Simulation summary

a Si dangling bond (backed by three O) near the interface of SiO2 on Si0.5Ge0.5(001) strained to Si, 3.6 Å into the amorphous SiO2 from interface 2, total charge 0, reaction: Si-F + H2O → Si-OH + HF
functional: RPBE + transition-state theory with a kT/h prefactor
remark: one path at one site in one model; not checked against measurements
log10(kf/s⁻¹) with zero-point energy correction at 125 °C: -0.8
log10(kf/s⁻¹) with zero-point energy correction at 400 °C: 5.0

reaction Rh(C2H4)2(acac)* → Rh(CH3C(O)CHC(CH2)O)(C2H4)2* + H* on Rh(111) precovered with 11.4 Al per nm², 1.57 nm² cell, acac: acetylacetonate
functional: r²SCAN+rVV10//rev-vdW-DF2
remark: the same calculation in rev-vdW-DF2 missed its lab check on clean surfaces' barriers; the layer has a lower arrangement that the search missed; the barrier may be far too high, as the path may not begin at the reactant's lowest pose; the surface itself rearranges; the search may have missed a lower arrangement of the layer; the slab's lower magnetic state isn't used; the clean surface's value is doubtful; it binds differently on the clean surface
change in apparent activation energy relative to the clean surface, both measured from the gas phase: -0.46 eV

gas-phase reaction GeCl3F + HF → GeCl2F2 + HCl
functional: PW6B95-D3(BJ)//ωB97X-D3(BJ)
H(products) − H(reactants) at 298 K: 5.4 kJ mol⁻¹

beta-Si3N4, silicon-site hafnium paired with silicon-site carbon, charge -3, spin 1/2, about C1 symmetry, nucleus: C with 2 N at 1.38 to 1.42 Å and 1 Si at 1.93 Å, part of the defect and with the most spin
functional: HSE06
isotropic ¹³C hyperfine coupling constant: 78.1 MHz
axial component b of the carbon-13 hyperfine tensor (A∥ = a + 2b): 54.8 MHz
spin-up minus spin-down electron count in the atom's Voronoi cell: 0.520 electrons
net s-electron spin within the atom's projector augmented-wave sphere: 0.020 electrons
atomic p spin population ρp (PAW sphere): 0.283 electrons

the aqueous cleavage of the Si-O bond of Si(CH3)2(OH)-OSi(OH)3 (a cluster model of a low-k organosilicate) by H2PO4⁻, 3 further explicit waters, etchant at 1 mol/L, associative path
functional: r²SCAN-D4/SMD//B3LYP-D4
remark: this method missed its lab check; a lower path may exist
Gibbs free energy barrier at 25 °C (largest rise from the reactants or any preceding minimum): 103.0 kJ mol⁻¹
log10 of the pseudo-first-order Eyring rate constant per bond in s⁻¹ at 25 °C and 1 mol/L etchant: -5.2

reaction 2 WOCl4(g) + 3 SiH4(g) → W(s) + WO2Cl2(g) + 3 SiCl2(g) + 6 H2(g)
functional: ωB97M(2) with measured sublimation enthalpies
remark: the same calculation in ωB97M-V missed its lab check
reaction enthalpy at 298 K: 1.10 eV

dissociation of adsorbed CH3CH2OH into adsorbed CH3CHOH and H on CH2CHCH2-precovered Ru(0001) (2.9 CH2CHCH2 per nm²), cell cross-section 1.02 nm^2
functional: optB88-vdW//rev-vdW-DF2
remark: the same calculation in rev-vdW-DF2 missed its lab check on clean surfaces' barriers; any barrier to entering the layer is left out
saddle-point energy with respect to the gaseous reactant: 0.25 eV

h-BN in P63/mmc, No. 194, boron antisite on the nitrogen site paired with a boron antisite on the nitrogen site, at the measured lattice, charge +1, spin 1/2, about Cs symmetry, nucleus: N with 3 B at 1.33 to 1.44 Å, 2.73 Å from the atom with the most spin
functional: r²SCAN on HSE06 geometries
¹⁴N nuclear quadrupole coupling constant: -1.17 MHz
spin-up minus spin-down electron count in the atom's Voronoi cell: 0.091 electrons

amorphous multicomponent oxide with In, Ga and Zn cations in a mole ratio of 5:1:6, O atom (bonded to 2 In and 1 Zn; 3.76 Å from the defect) at interstitial H (charge +1; as a hydroxyl; nearest metals Zn at 2.5 Å, Zn at 2.5 Å, Zn at 2.5 Å, Zn at 2.6 Å and Zn at 2.8 Å)
functional: HSE06 on r²SCAN geometries
remark: such values missed their lab check; a learned potential made the glass; includes a lasting rearrangement of the glass
¹⁷O NMR quadrupolar coupling parameter C_Q: 4.69 MHz

NaTaO3 in its perovskite form, monodomain P-1 phase under 0% (110) epitaxial strain, pseudocubic axes chosen so that a ≤ b, 0 K, lattice vectors fixed
functional: r²SCAN+rVV10 with PBEsol's Born charges and ε∞
remark: this method missed its lab check; its force constants are noisier than usual; the soft mode is very sensitive to the pseudopotentials
lowest eigenvalue of ε(0): 116
middle eigenvalue of the static dielectric tensor: 132
largest eigenvalue of the static dielectric tensor: 292

rutile SnO2 in P42/mnm, Mo on Sn's site, net spin 0 μB at charge +2 and 1 μB at charge +1
functional: DD-r²SCAN + one-dimensional multiphonon theory with HSE06 coupling
remark: other routes probably dominate; such values missed their lab check badly, and real capture can be far faster
direct nonradiative multiphonon electron capture cross section at room temperature, initial charge state +2: 1.2e-19 cm²

HfZrO4 in Pc, No. 7, missing oxygen atom paired with hafnium-site silicon, polar orthorhombic phase, Hf and Zr in alternate (001) planes, charge +1, spin 1/2, on the O site with 2 Hf and 2 Zr at a mean 2.19 Å, about C1 symmetry, nucleus: Hf with 7 O at 2.07 to 2.26 Å, 3.77 Å from the atom with the most spin
functional: r²SCAN on HSE06 geometries
remark: this charge is never the stable one
spin-up minus spin-down electron count in the atom's Voronoi cell: 0.005 electrons

homogeneous gas-phase silylation step GaF3 + SiHCl3 → Ga(SiCl3)F2 + HF
functional: ωB97X-D3(BJ)
length of the reacting Ga–F bond in the first reactant: 1.73 Å
Ga-F Mayer BO (reacting bond, reactant 1): 1.06
Hirshfeld stockholder charge of the first reactant's gallium atom: 0.83 e
length of the hydrogen–silicon bond that reacts in the second reactant: 1.47 Å
Mayer bond order in reactant 2 of the H–Si bond involved in the reaction: 0.94

paratellurite (TeO2), interstitial gold atom
functional: r2SCAN
Bader charge on Au for defect charge state q = +3: 0.96 e
Bader charge on Au for defect charge state q = +2: 0.76 e
Bader charge on Au for defect charge state q = +1: 0.45 e
Bader charge on Au for defect charge state q = -1: 0.08 e

amorphous multicomponent oxide with In, Ga and Zn cations in a mole ratio of 2:3:1, 36 Ga atoms, pristine structure from quench run 7
functional: HSE06 on r²SCAN geometries
remark: such values missed their lab check; a learned potential made the glass
average magnitude of the ⁷¹Ga quadrupole coupling constant C_Q over all Ga atoms: 18.4 MHz
mean gallium-71 quadrupolar coupling magnitude C_Q for the 28 atoms with 4 oxygen nearest neighbours: 17.4 MHz
mean gallium-71 quadrupolar coupling magnitude C_Q for the 8 atoms with 5 oxygen nearest neighbours: 22.0 MHz

Ni2Al3 in P-3m1, interstitial Ru next to a vacancy of Al, vacancy on the 1a Al site, in a hole beside the vacant site
functional: r2SCAN
remark: not checked against measurements
formation energy relative to that of Ru on Al's site, at the 1a Al site: -0.83 eV
relative formation energy of Ru (most stable site = 0) under extreme Ni-rich conditions, at which a native defect forms at no energy cost: 2.38 eV
relative formation energy of Ru (most stable site = 0) under extreme Al-rich conditions, at which a native defect forms at no energy cost: 3.15 eV
ΔEf relative to the most stable Ru site (midpoint chemical potentials): 2.71 eV

nitrided SiO2 on (001) silicon, O atom (bonded to 1 P at 1.63 Å and 1 Si at 1.64 Å with an angle of 135°; bonded to the added P; 5.6 Å into the amorphous SiO2 from the other interface) at a Si dangling bond (backed by three O) with P in place of the Si (charge 0; 5.9 Å into the amorphous SiO2 from the interface) in a stack
functional: PBEsol ΔSCF on HSE06 geometries
remark: atoms' shifts narrowly missed their lab check; one small model of the interface
O 1s binding energy shift with respect to the same atom without the defect: 0.00 eV
initial-state contribution to the O 1s core-level shift relative to the same atom without the defect: 0.34 eV
contribution of final-state screening to the oxygen 1s XPS shift compared with the same atom without the defect: -0.34 eV

4H-SiC in P63mc, No. 186, native carbon interstitial paired with silicon-site scandium, 4H polytype, charge 0, spin 1/2, on the quasi-cubic site of Si, about Cs symmetry, nucleus: C with 4 Si at 1.86 to 1.91 Å, 3.49 Å from the atom with the most spin
functional: HSE06
A(¹³C) principal value (smallest in magnitude): 5.41 MHz
principal ¹³C hyperfine coupling constant of intermediate magnitude: 5.63 MHz
¹³C hyperfine tensor eigenvalue with the largest absolute value: 10.9 MHz
core-polarization correction to the ¹³C Fermi-contact hyperfine coupling: -1.49 MHz

non-crystalline In-Ga oxide of metal composition In:Ga = 2:1, In atom (bonded to 6 O at 2.07 to 2.31 Å), pristine structure from quench run 4
functional: HSE06 on r²SCAN geometries
remark: such values missed their lab check, which had only other elements; a learned potential made the glass
indium-115 quadrupolar coupling C_Q: 165 MHz

α-Al2O3 in R-3c, Ca on Al's site next to a vacancy of O, charge 0, spin 1/2, about C1 symmetry, nucleus: O with 4 Al at 1.87 to 2.04 Å, 1.95 Å from the atom with the most spin
functional: DD-PBE0 on HSE06 geometries
isotropic hyperfine interaction with the oxygen-17 nucleus: -21.3 MHz
A_dip(¹⁷O) (A∥ = A_iso + 2A_dip): -4.43 MHz
CQ(¹⁷O): 1.55 MHz
spin-up minus spin-down electron count in the atom's Voronoi cell: 0.032 electrons

amorphous multicomponent oxide with In, Ga and Zn cations in a mole ratio of 10:1:1, O atom (neighbours In at 2.15 Å (which has 5 O), In at 2.15 Å (5 O), In at 2.16 Å (5 O), In at 2.26 Å (6 O)), pristine structure from quench run 5
functional: LAK ΔSCF on r²SCAN geometries
remark: not checked against measurements; a learned potential made the glass
EB(O 1s) − ⟨EB(O 1s, defect-free film)⟩: 0.26 eV

monoclinic ZrO2 in P21/c, No. 14, missing zirconium atom paired with zirconium-site tantalum, charge -3, atom: O with 2 Zr at 1.93 to 2.01 Å, 2.1 Å from the defect
functional: r²SCAN ΔSCF
remark: such values missed their lab check
O 1s core-level shift relative to the same site in the perfect crystal: -1.33 eV
O 1s XPS chemical shift vs. the mean of all oxygen sites in the defect-free crystal: -1.56 eV
initial-state O 1s binding-energy shift with respect to the corresponding site in the pristine crystal: -1.21 eV
final-state term of the O 1s CLS (referenced to the equivalent site in the defect-free bulk): -0.12 eV

Zn at the Σ7 symmetric tilt GB with (321) boundary plane and [-111] rotation axis in fcc Ir, Ir substitutional site, 0.5 Å off the boundary plane, 1 solute/0.83 nm²
functional: r2SCAN
remark: this method missed its lab check
energy change on moving the solute from a substitutional site in bulk Ir to the segregation site: -0.05 eV

AlN, aluminum-site sodium, charge -1, spin 1/2, about Cs symmetry, nucleus: N with 3 Al at 1.80 to 1.82 Å and 1 Na at 2.17 Å, 3.61 Å from the atom with the most spin, mean of 2 alike
functional: DD-PBE0 on HSE06 geometries
¹⁴N isotropic hyperfine coupling constant: 0.80 MHz
¹⁴N anisotropic hyperfine constant b (A∥ = a + 2b): 1.30 MHz
¹⁴N nuclear quadrupole coupling constant: -0.72 MHz
spin-up minus spin-down electron count in the atom's Voronoi cell: 0.023 electrons

gaseous MnCp2, name: bis(cyclopentadienyl)manganese
functional: G0W0@ωB97X-D3(BJ)//ωB97X-D3(BJ)
remark: not checked against measurements; a ground state's spin is unsure
BE of occupied level 1 (levels counted from the highest, degeneracies grouped): 6.5 eV
BE of occupied level 2 (levels counted from the highest, degeneracies grouped): 6.9 eV
BE of occupied level 3 (levels counted from the highest, degeneracies grouped): 7.2 eV
BE of occupied level 4 (levels counted from the highest, degeneracies grouped): 7.5 eV
BE of occupied level 5 (levels counted from the highest, degeneracies grouped): 8.9 eV
BE of occupied level 6 (levels counted from the highest, degeneracies grouped): 9.2 eV

hydroxylated (101) face of α-cristobalite SiO2 with 4.9 OH nm⁻² present as single silanols, band of the O-H stretch of hydrogen-bonded OH bonded to Si (one mode per cell) at the reacting site after the step Zn-O-H* + Hf(NMe2)4 → Zn-O-Hf(NMe2)3* + HNMe2 (earlier: ZnMe2 binds at O-H and loses Me as CH4, then H2O replaces the grafted group's Me with OH, releasing CH4), supercell cross-section 1.6 nm²
functional: rev-vdW-DF2
remark: such values missed their lab check in r2SCAN+rVV10; the product may have lower forms
harmonic normal-mode frequency: 2723 1/cm

aqueous hydrolytic cleavage of the B-O linkage of the anion [BF3-OSiH3]⁻ (model of BSG), 3 further explicit waters, in pure water, an alternative to the lowest path found, dissociative path
functional: ωB97M-V/C-PCM//B3LYP-D4
remark: this method missed its lab check; rough, as a constrained structure stands in for a saddle
Gibbs free energy barrier at 25 °C (largest rise from the reactants or any preceding minimum): 175.4 kJ mol⁻¹

clean GaAs(110) surface, N atom (bonded to 2 C and Hf, and to Ga of the surface; one of 2 alike) of intact adsorbed Hf(NMe2)4, θ = 0.74 nm⁻²
functional: PBEsol ΔSCF on r²SCAN+rVV10 geometries
remark: not checked against measurements
N 1s ΔBE (ref.: N bound to 2 C and 1 Hf in gaseous Hf[N(CH3)2]4): 0.71 eV

interstitial H atom in the vicinity of the a-La2O3/a-HfO2 interface, within amorphous La2O3, 1.2 Å off interface 1, attached to 1 O in charge state q = +1, to 3 La in charge state q = -1, electron chemical potential at the VBM of a-La2O3, H2 molecules as reference
functional: HSE06
remark: one site in one model; includes a wider rearrangement of the stack; the H stays a proton, with its electrons on the stack's own atoms; not converged with the cell's size; not checked against measurements
E^f (q = 0): 0.92 eV

RhAl in Pm-3m, No. 221, tin diffusing by the vacancy mechanism, Al sublattice, paired with V_Al, rich limits at the elemental references or the onset of spontaneous vacancy formation, other compounds not considered
functional: RPBE on r²SCAN geometries
remark: the same calculation in r2SCAN missed its lab check; diffusion in real samples may be far faster
activation energy of diffusion with equilibrium vacancies, Rh-rich: 1.61 eV
activation energy of diffusion with equilibrium vacancies, Al-rich: 3.20 eV

Si0.5Ge0.5(100)-(2×1), with one Cl on each dimer atom, C atom (in C6H16NSi; bonded to H, N and 2 C; one of 2 alike) of reacted SiH3(NiPr2) (split into C6H16ClNSi (with Cl from the slab, with no bond to the surface) and H (on Ge)), coverage 0.82 per nm²
functional: r²SCAN+rVV10
remark: one random arrangement of the alloy; other products may be lower
internuclear distance of the carbon-hydrogen bond: 1.10 Å
internuclear distance of the carbon-nitrogen bond: 1.48 Å
bonded C–C distance: 1.53 Å
height above the topmost non-hydrogen atom of the adsorbate-free surface: 3.8 Å

gas-phase dissociative ionization e⁻ + Pt(CO)2(PMe3) → Pt(CO)(PMe3)⁺ + CO + 2 e⁻
functional: PBE0-D3(BJ)//ωB97X-D3(BJ)
remark: not checked against measurements
thermodynamic threshold energy at 0 K: 8.50 eV